{"formula": "ZrPd5Ag2", "sg": "I4/mmm", "case": "(100) surface, 8.1 Å film", "xc": "r2SCAN", "calculated band gap [eV]": 0.00}
{"formula": "Y4SiSe3", "sg": "I4/mmm", "case": "neutral Si-on-Se antisite (site 2 of 2), 32-atom cell", "xc": "OFR2", "electronic density of states near the Fermi level (within about 0.4 eV) [states/eV per atom]": 0.300}
{"formula": "Ag3Cu5Pd", "sg": "Imm2, orthorhombic", "xc": "N12", "V/N [Å³/atom]": 13.9}
{"formula": "W", "sg": "Pm-3n, cubic", "case": "Pd_W center (12-fold site), site fraction 1/32", "xc": "r2SCAN-L", "electronic density of states near the Fermi level (within about 0.4 eV) [states/eV per atom]": 0.477}